First-principles data

Crystal & Space group & System & Method & Remark & Result \\
\hline
a-InGaZnO (In:Ga:Zn = 1:3:2) with one O atom replaced by N & - & at an O site originally bonded to Ga at 1.86 Å, Ga at 1.87 Å, Ga at 2.19 Å, In at 2.30 Å & r²SCAN & a learned potential made the glass; not checked against measurements, and a related check on crystals missed; the RPA puts such levels lower in energy; one site in one model; includes a lasting rearrangement of the glass & transition level below conduction band (+1/-1) 0.77 eV \\
single Cs atom on freestanding 1H-MoS$_{2}$ monolayer with two adjacent S column vacancies (four S atoms missing) & - & at the transition state for passing through & r²SCAN+rVV10 & - & deformation energy of the sheet 2.95 eV \\
conversion of surface-bound RuOF$_{4}$ and AlH$_{2}$ into surface-bound RuOF$_{3}$ and AlH$_{2}$F on Ru(0001) & - & - & harmonic transition-state theory on r²SCAN+rVV10//rev-vdW-DF2 & the same calculation in rev-vdW-DF2 missed its lab check on barriers; further bonds break past the saddle & log10 of the backward rate constant in s⁻¹ (300 °C, per site at unit coverages) -8.0 \\
Cl2 adsorbed on W(110), with half a layer of O in threefold hollows (2×1) & - & coverage 0.88 per nm², reacted: split into 2 × Cl (on W), 1 Cl-Cl bond opened & r²SCAN+rVV10 & - & nonlocal dispersion term of the adsorption energy -0.41 eV \\
interstitial F in amorphous In-Ga-O with an In/Ga atomic ratio of 1/1 & - & at a site where it rests at charge -1 as a fluoride ion, with F bonded to Ga at 1.99 Å, In at 2.11 Å, Fermi level at the conduction band minimum, against ½F2 & r²SCAN & a learned potential made the glass; not checked against measurements; one site in one model & formation energy (charge -1) -3.04 eV \\
gas-phase DEA pathway of W(CO)$_{4}$(NH$_{3}$) with W(CO)$_{4}$⁻ as the ionic fragment and NH$_{3}$ as the neutral fragment & - & - & B2GP-PLYP-D3(BJ)//ωB97X-D3(BJ) & not checked against measurements & thermochemical threshold energy at 0 K -0.37 eV \\
ordered Hf$_{0.5}$Zr$_{0.5}$O$_{2}$ & Pc, no. 7 & Au$_\text{i}$ migration, an ordered alloy, path: the lowest for long-range travel along one line, charge +3 & PBEsol & depends on the cell's size; a rival form or path lies close; not checked against measurements & migration volume (positive if pressure raises the barrier) -2.9 Å³; slope of the migration barrier with tensile biaxial strain in the (001) plane 191 meV/%; slope of the migration barrier with tensile strain under uniaxial stress along [100] 84 meV/% \\
ordered Sc$_{0.125}$Al$_{0.875}$N & Cm, no. 8 & nickel interstitial, an ordered alloy, in the growth that favours it most, with chemical potentials relative to the elements of 0 eV for Ni & r²SCAN with HSE06 band edges & a lower state may be missing; an unsure finite-size correction; not checked against measurements & formation energy with Fermi level at valence band top (charge +3) -1.01 eV \\